Computed values

* Si(100)-2×1 with the dangling bond of every dimer atom saturated by one H, etch step (*Si)2(*SiH)Si• + F2(g) → (*Si)2(*SiH)SiF + F(g) (the dangling bond taking F from F2), cell area 1.18 nm²: rev-vdW-DF2//r2SCAN+rVV10 (remark: r2SCAN+rVV10 missed its lab check on barriers; no saddle was found; other bonds change too; semilocal DFT tends to lower or remove radicals' barriers) ΔE_overall (maximum of later-state minus earlier-state energy, incl. desorption) 4.10 eV